According to r2SCAN meta-GGA, a (111)-oriented surface of CaSn (Cmcm, orthorhombic) has an E_vac − E_F of 3.71 eV.

According to r2SCAN meta-GGA, a (102)-oriented surface of ScNiGa₅ (P4/mmm, tetragonal) (treated as non-magnetic) has an E_vac − E_F of 4.28 eV.

At the r2SCAN meta-GGA level, the (11-1) surface of MnCoC (P21/c) shows an E_vac − E_F of 4.11 eV.

At the r2SCAN meta-GGA level, the (130) surface of Hf3Ni2Si3 (Cmcm) (no spin) shows an E_vac − E_F of 4.32 eV.